Calculated properties

compound, theory, remark, unrelaxed work of separation W_sep [J m-2], interlayer distance [Å], contact work function [eV], vacuum level change (sheet-covered minus bare surface) [eV]
Pt (100)/1L-HfS2, r2SCAN+rVV10, the sheet didn't stay whole, 1.857, 2.118, 5.820, -0.565
monolayer SnSe2 on CoSi2(111), r2SCAN+rVV10, -, 1.079, 2.278, 5.258, -0.260
Ru (10-11)/1L-Sb2Te3, r2SCAN+rVV10, the sheet didn't stay whole, 3.847, 1.938, 5.071, -0.449
Tl (0001)/1L-BiOI, r2SCAN+rVV10, -, 0.359, 3.361, 3.591, 0.605